Relaxed structures from a DFT study of the aqueous cleavage of the Si-O bond of Si(OH)3-OH by water (helped by HF); 3 further explicit waters

They can include metastable forms and fragments. Learned potentials proposed many of the starting structures.

The reactants' complex (1 F, 13 H, 8 O and 1 Si atoms, singlet), relaxed in B3LYP-D4 in a continuum of water:
23
pbc="F F F"
O -1.376 -0.831 -1.548
Si -0.524 -1.956 -0.743
O 1.056 -1.72 -1.188
O -0.688 -1.934 0.873
O -1.067 -3.441 -1.158
O -0.668 1.758 -1.22
F 2.507 1.11 1.236
O 1.887 0.908 -1.057
O 0.193 0.195 2.281
O -1.454 2.185 1.315
H -1.139 0.13 -1.473
H 1.732 -2.284 -0.781
H -0.345 -1.163 1.395
H 1.693 -0.052 -1.186
H -1.007 2.001 -0.315
H -0.986 2.44 -1.831
H 0.252 0.051 3.238
H 2.247 1.033 0.216
H 0.999 1.343 -1.159
H 1.086 0.502 1.999
H -1.097 -3.681 -2.096
H -2.379 1.93 1.453
H -0.923 1.475 1.749

The products' complex (1 F, 13 H, 8 O and 1 Si atoms, singlet), relaxed in B3LYP-D4 in a continuum of water:
23
pbc="F F F"
O 3.332 0.281 0.426
Si 1.71 0.251 0.203
O 1.172 -1.254 -0.154
O 0.947 0.867 1.495
O -0.37 -2.393 1.675
O 1.431 1.249 -1.076
F -1.471 0.004 1.87
O -1.067 -1.407 -1.782
O -1.019 2.513 -1.212
O -2.276 0.408 -0.369
H 3.728 -0.339 1.057
H 0.682 -1.76 0.56
H -1.952 0.228 0.631
H 0.055 -2.641 2.51
H 1.865 1.08 -1.926
H -0.184 -1.391 -1.345
H -0.911 -1.116 -2.694
H -0.864 -1.556 1.867
H -1.856 -0.316 -0.951
H -0.096 2.166 -1.196
H -1.023 3.263 -0.597
H 0.008 0.584 1.68
H -1.84 1.279 -0.671

The products' complex (1 F, 13 H, 8 O and 1 Si atoms, singlet), relaxed in B3LYP-D4 in a continuum of water:
23
pbc="F F F"
O 2.06 0.171 0.044
Si 1.225 -0.545 -1.155
O 1.056 -2.152 -0.952
O 2.113 -0.318 -2.515
O 0.787 2.149 1.323
O -0.472 2.808 -1.119
F -1.299 0.839 2.589
O -1.886 -0.684 0.832
O -0.507 -3.038 1.136
O -0.287 0.099 -1.27
H 1.614 0.898 0.564
H 0.516 -2.493 -0.199
H 1.843 -0.779 -3.323
H 0.327 2.528 0.544
H 0.031 3.323 -1.771
H -1.367 3.183 -1.132
H 0.071 1.732 1.848
H -1.557 0.167 1.839
H -1.488 -1.568 1.021
H -0.035 -3.154 1.976
H -0.968 -3.88 0.984
H -0.374 1.087 -1.289
H -1.405 -0.374 0.025

An intermediate (1 F, 13 H, 8 O and 1 Si atoms, singlet), relaxed in B3LYP-D4 in a continuum of water:
23
pbc="F F F"
O 1.203 -0.692 0.648
Si 1.127 0.841 -0.026
O -0.348 1.427 -0.521
O 0.514 1.414 1.804
O 2.368 1.899 0.297
O -0.216 -1.263 -2.913
F -2.684 -1.292 0.548
O -0.755 -2.255 -0.462
O -1.885 0.543 2.383
O 1.597 0.33 -1.597
H 1.132 -0.748 1.613
H -0.517 1.312 -1.468
H 0.537 2.374 1.945
H 2.976 2.031 -0.445
H -0.417 1.102 2.044
H -0.676 -1.964 -1.412
H -0.906 -0.7 -3.297
H 2.428 -0.164 -1.647
H 0.005 -1.801 -0.018
H -1.838 -1.721 0.079
H -2.184 -0.133 1.732
H -1.909 0.097 3.244
H 0.448 -0.636 -2.53

An intermediate (1 F, 13 H, 8 O and 1 Si atoms, singlet), relaxed in B3LYP-D4 in a continuum of water:
23
pbc="F F F"
O -0.002 -2.439 -0.998
Si -0.031 -1.251 0.351
O -1.485 -0.637 -0.256
O -0.01 -2.539 1.428
O -0.076 -0.043 1.675
O 2.11 2.086 -0.323
F 0.178 -1.875 -3.336
O -0.033 2.362 1.096
O 1.415 -0.539 -0.151
O -1.981 2.02 -0.576
H -0.04 1.323 1.396
H -1.842 -1.147 -0.999
H 0.084 -2.289 2.357
H -0.832 -0.153 2.271
H 1.967 1.106 -0.269
H 2.939 2.256 0.151
H 0.48 -3.256 -0.806
H 0.82 2.429 0.546
H -0.808 2.399 0.439
H 0.107 -2.115 -2.346
H 1.799 -0.975 -0.926
H -1.898 1.035 -0.485
H -2.863 2.24 -0.238

An intermediate (1 F, 13 H, 8 O and 1 Si atoms, singlet), relaxed in B3LYP-D4 in a continuum of water:
23
pbc="F F F"
O -1.495 0.332 -2.618
Si -0.787 0.111 -1.147
O 0.655 0.792 -0.83
O -1.561 -0.77 0.019
O 0.092 -1.492 -1.835
O -1.669 1.637 -0.572
F 2.175 -0.24 0.925
O 1.998 -2.407 -0.395
O -1.072 2.325 1.789
O 0.5 0.403 2.792
H -1.255 -0.284 -3.325
H 1.284 0.377 -0.162
H -1.336 -1.709 0.086
H -0.469 -2.238 -2.109
H -2.635 1.658 -0.669
H 2.167 -1.599 0.181
H 2.813 -2.548 -0.901
H 0.874 -1.89 -1.291
H 1 0.662 3.58
H -1.436 1.942 0.395
H -0.458 1.641 2.185
H 1.186 0.141 2.113
H -0.571 3.156 1.788
